Formula & Method & Remark & Reaction energy without zero-point or thermal corrections [eV] & Free energy of reaction, ΔG_r, at 200 °C and a partial pressure of 1 bar for each gas [eV] & Free energy of reaction, ΔG_r, at 300 °C and a partial pressure of 1 bar for each gas [eV] & Free energy of reaction, ΔG_r, at 400 °C and a partial pressure of 1 bar for each gas [eV] \\
\hline
reaction HfCpCl3(g) + (CH3)3CNH2(g) → HfN(s) + CH3C(CH2)CH3(g) + 5/2 C2H2(g) + 3 HCl(g) & rev-vdW-DF2 & this method missed its lab check, putting depositions too far uphill & 8.67 & 4.84 & 4.17 & 3.50 \\